Compound; Space group; Theory; low-frequency dielectric constant; experimental value
6H-ZnBa3Sb2O9; -; r2SCAN; 19.5; static permittivity = 13 (ceramic, at 7.7 GHz)
YAG (Y3Al5O12); Ia-3d; r2SCAN+rVV10; 10.9; static permittivity = 10.6 (garnet)